Crystal  Space group  Case  Theory  Result
zinc-blende BeSe  F-43m  As on Se's site  the study of a defect (r2SCAN+rVV10, along one configuration coordinate)  defect's Huang-Rhys factor 7.2; room-temperature width of the acceptor's emission band 0.43 eV
Er₂RhSi₃ (erbium rhodium silicide)  C222₁  (021)-oriented surface  r2SCAN+rVV10  work function 3.97 eV